Within r2SCAN, hexagonal ordered Sc2In0.5Ga0.5 (P-6m2) (remark: doubtful) is found to have a mean density of states in a window of roughly ±0.4 eV centred on E_F of 1.004 states/eV per atom. A neutral Mo-on-Ti antisite (Mo_Ti) in orthorhombic MoN2Ti (Pmm2) (32-atom cell) was studied in LDA, where its mean density of states in a window of roughly ±0.4 eV centred on E_F equals 0.203 states/eV per atom. Zr-site Nb (Nb_Zr) in B1 NZr (1 in 16) was studied in PBEsol (remark: doubtful), where its mean density of states in a window of roughly ±0.4 eV centred on E_F equals 0.311 states/eV per atom. rhombohedral N7Sc6Y (R-3m) was studied in PBEsol, where its mean density of states in a window of roughly ±0.4 eV centred on E_F equals 0.045 states/eV per atom. Within r2SCAN, trigonal BrY (P-3m1) is found to have a mean density of states in a window of roughly ±0.4 eV centred on E_F of 0.982 states/eV per atom. Within PBEsol, Ni-site Pt (Pt_Ni) in monoclinic Al3CoCuNi (C2) (1 in 4) is found to have a mean density of states in a window of roughly ±0.4 eV centred on E_F of 0.417 states/eV per atom. Within PBEsol, a neutral vanadium monovacancy (v_V) (site 3 of 3) in trigonal N2TaV (P3) (36-atom cell) is found to have a mean density of states in a window of roughly ±0.4 eV centred on E_F of 0.256 states/eV per atom. Within r2SCAN, TaMoN (P4/nmm) is found to have a mean density of states in a window of roughly ±0.4 eV centred on E_F of 0.259 states/eV per atom. A sheet of TaSe2 was studied in PBEsol (remark: doubtful), where its mean density of states in a window of roughly ±0.4 eV centred on E_F equals 0.638 states/eV per atom. Within PBE, Cd-site In (In_Cd) in orthorhombic CdPbTi2 (Pmmm) (1 in 8) is found to have a mean density of states in a window of roughly ±0.4 eV centred on E_F of 0.910 states/eV per atom. Within PBE, Se-site I (I_Se) (next to 2 As and 4 Sb) in monoclinic AsSbSeTe2 (C2) (1 in 6) is found to have a mean density of states in a window of roughly ±0.4 eV centred on E_F of 0.486 states/eV per atom. Fe substituting for Cu in La2CuAl7 (P4mm) (1 in 4) was studied in r²SCAN+rVV10, where its mean density of states in a window of roughly ±0.4 eV centred on E_F equals 0.346 states/eV per atom.